Computed values

3C-SiC [F-43m], Ca on Si's site, charge -1, 1 unpaired electron, no free-carrier scattering, 1e20 defects/cm³, 300 K, relaxation-time approximation by PBEsol (partly with r²SCAN force constants) + T-matrix and Boltzmann transport (remark: the same calculation in r2SCAN missed its lab check on dopants that give free carriers; the defect's scattering is probably a little low; leaves out scattering by the defect's spin or reorientation; may not be converged in the phonon mesh; from a small supercell, whose images affect the defect strongly; sensitive to a small gap between the defect's levels) -> frequency at which the cumulative κL reaches 50% of its total 4.0 THz, MFP at the 50% point of the phonon thermal conductivity accumulation function 170 nm
ZB indium(III) phosphide, Nb dopant on an In site, defects of charge +2 at 1×10²⁰ cm⁻³, 300 K, single-mode relaxation time approximation, no scattering by free electrons or holes by HSE06 (partly with r²SCAN force constants) + T-matrix and Boltzmann transport (remark: the same calculation in r2SCAN missed its lab check on dopants that give free carriers; the defect's scattering is probably a little low; from a small supercell, whose images affect the defect strongly) -> frequency at which the cumulative κL reaches 50% of its total 1.1 THz, MFP at the 50% point of the phonon thermal conductivity accumulation function 470 nm